First-principles data

| Crystal | Symmetry | Case | Theory | Remark | Surface energy σ [J m-2] |
|---|---|---|---|---|---|
| RuB (ruthenium monoboride) | Immm | (010) slab, 7.4 Å thin film | r2SCAN+SOC | - | 3.24 |
| Fe3RhCo2 | P4/mmm | (110) surface, 6.0 Å film | HISS | doubtful: it includes the strain energy of another functional's geometry | 2.43 |
| Ca1 Ga4 Ir1(001) slab | Pmma | 20.7 Å thin film | optB88-vdW | doubtful: it includes the strain energy of another functional's geometry | 1.04 |
| Hg1 S3 Te2 Zn4(11-20) slab | R3m | 6.1 Å thin film | SevenNet-l3i5 (machine-learned potential) | - | 0.20 |
| Al2 La1 Y1(110) slab | P4/mmm | 5.2 Å thin film | HSE | doubtful: it includes the strain energy of another functional's geometry | 1.02 |
| Fe1 Rh1 Ta1 Zn1(110) slab | F-43m | 6.4 Å thin film | r²SCAN | - | 2.17 |
| TiCoAgAl | P4mm | (110) surface, 16.1 Å film | r²SCAN | - | 1.50 |
| Pd1 Zn2 Zr2(100) slab | P4/mbm | 10.0 Å thin film | GGA-PBEsol | - | 1.79 |
| Ca1 Cu2 P2 Sr1(11-20) slab | P-3m1 | 6.0 Å thin film | N12 | doubtful: it includes the strain energy of another functional's geometry | 1.06 |
| In4 Sn1 Te5(100) slab | I4/mmm | 8.8 Å thin film | r²SCAN | doubtful: the cells may differ in a second way, such as a distortion that only some of them made, so their differences needn't come from the stated change | 0.25 |
| Mo1 Ta2 W1(110) slab | P4/mmm | 9.1 Å thin film | GGA-PBEsol | - | 3.05 |
| Rh5Ge2Si | Pbam | (100) surface, 8.1 Å film | GGA-PBEsol | - | 1.90 |